DFT results

amorphous In-Zn oxide (In:Zn = 2:1), In atom (bonded to 5 O at 2.06 to 2.24 Å), defect-free, quenched sample 4 | r²SCAN with semicore states (remark: such values missed their lab check, which had only other elements; a learned potential made the glass) | quadrupole coupling constant C_Q of ¹¹⁵In 388 MHz
amorphous In-Ga oxide (In:Ga = 1:2), In atom (bonded to 5 O at 2.07 to 2.33 Å), defect-free, quenched sample 3 | LAK on r²SCAN geometries (remark: such values missed their lab check, which had only other elements; a learned potential made the glass) | quadrupole coupling constant C_Q of ¹¹⁵In 268 MHz
a-InGaO (In:Ga = 2:1), In atom (bonded to 6 O at 2.09 to 2.31 Å), defect-free, quenched sample 5 | r²SCAN with semicore states (remark: such values missed their lab check, which had only other elements; a learned potential made the glass) | quadrupole coupling constant C_Q of ¹¹⁵In 172 MHz
amorphous In-Ga-Zn oxide (In:Ga:Zn = 3:1:1), In atom (bonded to 6 O at 2.13 to 2.27 Å), defect-free, quenched sample 5 | LAK on r²SCAN geometries (remark: such values missed their lab check, which had only other elements; a learned potential made the glass) | quadrupole coupling constant C_Q of ¹¹⁵In -118 MHz
a-InGaO (In:Ga = 3:1), In atom (bonded to 6 O; 2.79 Å from the defect) at interstitial H (charge -1; as a hydroxyl; nearest metals Ga at 2.4 Å, In at 2.6 Å, In at 2.7 Å, In at 2.8 Å and In at 2.9 Å) | LAK on r²SCAN geometries (remark: such values missed their lab check, which had only other elements; a learned potential made the glass; metals trap two of the electrons, and in HSE06 such forms are almost never as stable as charge +1; includes a lasting rearrangement of the glass) | quadrupole coupling constant C_Q of ¹¹⁵In 144 MHz
In-Ga-Zn oxide (amorphous, 10:1:1 metal atomic ratio), In atom (bonded to 6 O; 2.83 Å from the defect) at an O vacancy holding two H (charge +2; as one H on metal and a hydroxyl; the missing O was bonded to 2 Ga and 1 Zn; nearest metals Ga at 1.8 Å, Zn at 1.9 Å, Ga at 2.8 Å, Ga at 3.2 Å and In at 3.5 Å) | HSE06 on r²SCAN geometries (remark: such values missed their lab check, which had only other elements; a learned potential made the glass) | quadrupole coupling constant C_Q of ¹¹⁵In 283 MHz
non-crystalline InGaZnO4, In atom (bonded to 6 O; to 5 O without the defect; 2.79 Å from the defect) at an O vacancy holding two H (charge 0; as one H on metal and a hydroxyl; the missing O was bonded to 3 In; nearest metals In at 2.0 Å, In at 2.2 Å, In at 2.3 Å, Zn at 3.0 Å and In at 3.2 Å) | r2SCAN (remark: such values missed their lab check, which had only other elements; a learned potential made the glass; includes a lasting rearrangement of the glass; the sign means little, as η is near 1) | quadrupole coupling constant C_Q of ¹¹⁵In 191 MHz | EFG asymmetry parameter η 0.99
a-InZnO (In:Zn = 5:1), In atom (bonded to 5 O; 3.96 Å from the defect) at interstitial H (charge -1; as H on metal; nearest metals In at 1.7 Å, In at 2.5 Å, In at 3.1 Å, In at 3.3 Å and In at 3.4 Å) | LAK on r²SCAN geometries (remark: such values missed their lab check, which had only other elements; a learned potential made the glass; usually not the lowest form at this charge; includes a lasting rearrangement of the glass) | quadrupole coupling constant C_Q of ¹¹⁵In 267 MHz
In-Ga-Zn oxide (amorphous, 3:2:1 metal atomic ratio), In atom (bonded to 6 O; 2.63 Å from the defect) at interstitial H (charge +1; as a hydroxyl; nearest metals Ga at 2.4 Å, In at 2.6 Å, Ga at 2.7 Å, Ga at 3.1 Å and Ga at 3.2 Å) | HSE06 on r²SCAN geometries (remark: such values missed their lab check, which had only other elements; a learned potential made the glass; includes a lasting rearrangement of the glass) | quadrupole coupling constant C_Q of ¹¹⁵In 128 MHz
a-InZnO (In:Zn = 1:2), In atom (bonded to 5 O at 2.09 to 2.22 Å) (the higher in coupling of 2 such), defect-free, quenched sample 7 | r²SCAN with semicore states (remark: such values missed their lab check, which had only other elements; a learned potential made the glass) | quadrupole coupling constant C_Q of ¹¹⁵In 235 MHz
a-InZnO (In:Zn = 1:1), In atom (bonded to 6 O; 2.90 Å from the defect) at interstitial H (charge -1; as a hydroxyl; nearest metals In at 2.5 Å, In at 2.5 Å, In at 2.7 Å, Zn at 2.8 Å and In at 2.9 Å) | LAK on r²SCAN geometries (remark: such values missed their lab check, which had only other elements; a learned potential made the glass; it may ionize in a larger cell; metals trap two of the electrons, and in HSE06 such forms are almost never as stable as charge +1) | quadrupole coupling constant C_Q of ¹¹⁵In 183 MHz
amorphous In-Ga-Zn oxide (In:Ga:Zn = 4:1:1), In atom (neighbours O at 2.14, 2.14, 2.15, 2.19 and 2.22 Å; H at 2.06 Å; nearest metal In at 3.19 Å; 2.06 Å from the defect) at an O vacancy holding one H (charge +1; as H on metal; the missing O was bonded to 3 In; nearest metals In at 2.1 Å, In at 2.2 Å, In at 2.2 Å, In at 3.0 Å and In at 3.5 Å) | r2SCAN (remark: such values missed their lab check, which had only other elements; a learned potential made the glass) | quadrupole coupling constant C_Q of ¹¹⁵In 101 MHz | EFG asymmetry parameter η 0.66
In-Ga-Zn oxide (amorphous, 5:1:6 metal atomic ratio), In atom (bonded to 5 O; 3.79 Å from the defect) at interstitial H (charge -1; as a hydroxyl; nearest metals Zn at 2.6 Å, In at 2.7 Å, Ga at 2.8 Å, Zn at 2.8 Å and In at 2.8 Å) | HSE06 on r²SCAN geometries (remark: such values missed their lab check, which had only other elements; a learned potential made the glass; it may ionize in a larger cell; metals trap two of the electrons, and in HSE06 such forms are almost never as stable as charge +1) | quadrupole coupling constant C_Q of ¹¹⁵In -277 MHz
In-Ga-Zn oxide (amorphous, 2:3:1 metal atomic ratio), In atom (bonded to 6 O at 2.10 to 2.30 Å), defect-free, quenched sample 5 | LAK on r²SCAN geometries (remark: such values missed their lab check, which had only other elements; a learned potential made the glass) | quadrupole coupling constant C_Q of ¹¹⁵In 222 MHz
non-crystalline In2O3, In atom (bonded to 6 O; 3.30 Å from the defect) at an O vacancy holding one H (charge +1; as H on metal; the missing O was bonded to 4 In; nearest metals In at 2.3 Å, In at 2.4 Å, In at 2.5 Å, In at 2.5 Å and In at 3.0 Å) | r2SCAN (remark: such values missed their lab check, which had only other elements; a learned potential made the glass) | quadrupole coupling constant C_Q of ¹¹⁵In -313 MHz | EFG asymmetry parameter η 0.28
a-InGaO (In:Ga = 1:1), In atom (bonded to 5 O at 2.07 to 2.28 Å), defect-free, quenched sample 7 | LAK on r²SCAN geometries (remark: such values missed their lab check, which had only other elements; a learned potential made the glass) | quadrupole coupling constant C_Q of ¹¹⁵In 156 MHz